{"compound": "CuAu-I ordered InGaAs2", "system": "tellurium atom occupying an arsenic lattice site neighboring an indium monovacancy, alternating In and Ga (001) planes (real alloy largely random), charge state -2", "method": "r²SCAN", "remark": "such values missed their lab check; one k-point can split like atoms by about 0.3 eV", "initial-state shift in As 3d core-electron binding energy (ΔCEBE) from its perfect-crystal value, for a single atom 2.8 Å from the defect center [eV]": -0.92, "As 3d core-electron binding energy shift ΔCEBE referenced to defect-free bulk (initial-state model, mean of 2 atoms at a distance of 2.9 Å from the defect centre) [eV]": -0.90, "As 3d core-electron binding energy shift ΔCEBE referenced to defect-free bulk (initial-state model, mean of 2 atoms at a distance of 4.3 Å from the defect centre) [eV]": -0.37}
{"compound": "ZB gallium monoarsenide", "system": "copper atom occupying a gallium lattice site neighboring an arsenic monovacancy, net charge -1 e", "method": "r²SCAN", "remark": "such values missed their lab check; one k-point can split like atoms by about 0.3 eV", "As 3d core-electron binding energy shift ΔCEBE referenced to defect-free bulk (initial-state model, mean of 3 atoms at a distance of 2.9 Å from the defect centre) [eV]": -0.71, "As 3d core-electron binding energy shift ΔCEBE referenced to defect-free bulk (initial-state model, mean of 2 atoms at a distance of 4.0 Å from the defect centre) [eV]": -0.16, "As 3d core-electron binding energy shift ΔCEBE referenced to defect-free bulk (initial-state model, mean of 2 atoms at a distance of 4.2 Å from the defect centre) [eV]": -0.28, "As 3d core-electron binding energy shift ΔCEBE referenced to defect-free bulk (initial-state model, mean of 2 atoms at a distance of 5.1 Å from the defect centre) [eV]": -0.23}